First-principles data

* dimerized Si(100)-(2×1), θ(H) = 1 ML, one H on every dimer atom, reaction Si-H* + BCl3 → Si-BCl2* + HCl (ligand exchange on a hydrogen-ended surface), slab model with a 1.18 nm² lateral cell: HSE06-D3(BJ)//r²SCAN+rVV10 (remark: not checked against measurements) adsorption energy before reaction (negative if bound) -0.36 eV, reaction energy (from the separated reactants to the separated products) 0.43 eV, reaction energy (from the separated reactants to the adsorbed products, before desorption) 0.23 eV, desorption energy of the gaseous product 0.20 eV